hybrid DFT (HSE06) run on trigonal Li₃LuBi₂ (P3̄m1) finished: average DOS within approximately ±0.2 eV of the Fermi level = 0.039 states/eV per atom
r2SCAN+D4 run on triclinic C₁₆H₃₀Si₂ (P1̄), under 1 GPa finished: theoretical VBM–CBM gap = 3.82 eV
optB88-vdW run on CaLiSb2 (I4/mmm) finished: average DOS within approximately ±0.2 eV of the Fermi level = 0.529 states/eV per atom
r2SCAN+D3(BJ) run on monoclinic ordered Hf₀.₅Ti₀.₅Se₂ (C2) finished: V/N = 23.6 Å³/atom
r2SCAN+SOC run on BaRh3Zn2 (P6/mmm) finished: V/N = 18.1 Å³/atom
r2SCAN+D3(BJ) run on C6H6INO (P21), at 1.5 GPa (remark: doubtful: the cell isn't fully relaxed) finished: theoretical lowest direct bandgap = 3.639 eV
BLYP run on cubic Zr₄B₃C (Pm3̄m) (remark: doubtful: it includes the strain energy of another functional's geometry) finished: enthalpy of formation = -0.55 eV per atom
DFT (PBEsol) run on tetragonal Hf₃FeRh₂ (P4/mmm), (001) biaxial strain, ε_∥ = +2.4%, ε_⊥ = 0 (remark: doubtful) finished: magnetic moment = 0.11 μB/atom
DFT (r2SCAN) run on Tl4Se5Te (I4/m), at 0.5 GPa finished: average DOS within approximately ±0.2 eV of the Fermi level = 0.498 states/eV per atom
r2SCAN+D3(BJ) run on trigonal TiSn₃SSe₇ (P3m1) finished: V/N = 24.8 Å³/atom
DFT (r2SCAN) run on Mo4Te5S3 (Cm), +1.5% shear strain between [001] and [010] finished: theoretical VBM–CBM gap = 0.74 eV
DFT (r2SCAN) run on tetragonal AlO (P4₁2₁2), at the lattice parameters of GaO finished: mean nearest-neighbour (NN) spacing = 1.804 Å, mean distance d_avg of the 3 nearest atoms from the Al site = 1.838 Å
PET-MAD-S 1.6+D3(BJ) (machine-learned potential) run on cubic Rb₂LiSbF₆ (Fm3̄m) finished: V/N = 15.4 Å³/atom
SevenNet-l3i5 (machine-learned potential) run on Ti2FeIr (P4/mmm) finished: bulk modulus K = 214 GPa
DFT (r2SCAN) run on monoclinic Ag₂CuIn₂ (C2/m) finished: average DOS within approximately ±0.2 eV of the Fermi level = 0.272 states/eV per atom
DFT (r2SCAN) run on LiYbAg2Sb2 (P-3m1), -3% biaxial strain in the (0001) plane (remark: doubtful) finished: E_strained − E_unstrained = 14.90 meV per atom